tetragonal MgSnP$_2$ (P4$_1$2$_1$2, tetragonal)
functional: HSE06 hybrid DFT
calculated smallest valence-to-conduction band separation at the same k-point: 2.13 eV

CdAsP (I212121)
functional: HSE06 hybrid DFT
calculated smallest valence-to-conduction band separation at the same k-point: 1.76 eV